First-principles data

compound  space group  case  theory  remark  result
HfZrO4  Pc  W on Hf's site next to Y on Hf's site, an ordered alloy, in its lowest form at each charge  HSE06  the supercell may bias an open shell's anisotropy; not checked against measurements  slope of the defect formation energy versus biaxial strain in the (001) plane (tensile positive) for charge state 0 -31 meV/%; formation energy change per unit tensile strain under [100] uniaxial stress, defect charge 0 -5 meV/%
monoclinic ZrO2  P21/c  Ta on Zr's site next to a vacancy of O, in its lowest form at each charge  DD-r²SCAN  the supercell may bias an open shell's anisotropy; not checked against measurements  slope of the defect formation energy versus biaxial strain in the (001) plane (tensile positive) for charge state 0 50 meV/%; formation energy change per unit tensile strain under [100] uniaxial stress, defect charge 0 21 meV/%
rhombohedral perovskite LAO  -  substitutional manganese on the aluminum site, ground-state structure at each charge state q  DD-r²SCAN  rough, as the host's stress is far from linear; the supercell may bias an open shell's anisotropy; not checked against measurements  slope of defect formation energy vs. (001) biaxial tensile strain, charge state -1, Fermi level at VBM -301 meV/%; linear coefficient of E_f(ε) for uniaxial stress in the [100] direction, ε > 0 in tension, charge state -1, εF at the VBM -71 meV/%
monoclinic hafnia  -  substitutional niobium on the hafnium site paired with substitutional barium on the hafnium site, ground-state structure at each charge state q  HSE06  the supercell may bias an open shell's anisotropy; not checked against measurements  slope of defect formation energy vs. (001) biaxial tensile strain, charge state -2, Fermi level at VBM -421 meV/%; linear coefficient of E_f(ε) for uniaxial stress in the [100] direction, ε > 0 in tension, charge state -2, εF at the VBM -189 meV/%
cassiterite (stannic oxide)  -  substitutional zinc on the tin site paired with substitutional antimony on the tin site, ground-state structure at each charge state q  HSEsol  the supercell may bias an open shell's anisotropy; not checked against measurements  slope of defect formation energy vs. (001) biaxial tensile strain, charge state +1, Fermi level at VBM 13 meV/%; strain derivative of the defect formation energy for uniaxial stress along [100] (tensile strain positive), charge state +1, EF at the VBM, minimum over defect orientations -3 meV/%; formation energy change per unit tensile strain under [100] uniaxial stress, highest value over orientations, q = +1, EF at the valence band maximum 9 meV/%
α-aluminum oxide  -  substitutional lanthanum on the aluminum site paired with substitutional carbon on the aluminum site, ground-state structure at each charge state q  r2SCAN  the supercell may bias an open shell's anisotropy; not checked against measurements  slope of the defect formation energy versus biaxial strain in the (001) plane (tensile positive) for charge state 0 -695 meV/%; dE_f/dε for uniaxial stress ∥ [100] (ε > 0 in tension, q = 0, min. over orientations) -346 meV/%; highest slope of formation energy vs. tensile strain among defect orientations, uniaxial stress along [100], charge 0 -179 meV/%